Crystal & Symmetry & Theory & Result \\
\hline
Tm4FeSbO10 & Pm & r2SCAN+U & stabilisation energy of spiral magnetic order with respect to the lowest-energy collinear order 2.2 meV per magnetic atom; spin-spiral twist rate q 221 ° per nm; real-space periodicity of the spiral magnetic order 16 Å; departure from collinearity between the closest mutually rotated neighbouring moments in the spiral 77 deg \\
ScS2 & P21/c & r2SCAN+rVV10 & atomic volume 17 A^3/atom \\
Li(CF4)3(PF6) & P-1 & r2SCAN+rVV10 & shear elastic modulus 3 GPa; elastic modulus 7 GPa \\
MoCoPd3P5 & P2 & r2SCAN+rVV10 & atomic volume 15 A^3/atom \\
Fe2AlSbS5 & P21 & r2SCAN+rVV10 & ΔH_f -0.5 eV/atom \\
LiNiMnO4 & Imma & r2SCAN+U & calculated E_g^dir 0.80 eV \\
Li3Mo4O5N3 & C2/m & r2SCANh & calculated E_g^dir 1.90 eV; volumetric mass density 6.00 g/cm3; energy relative to the most stable decomposition products -4 meV per atom \\
Cu2MoO3 & Cm & r²SCAN & ΔH_f -1.1 eV/atom \\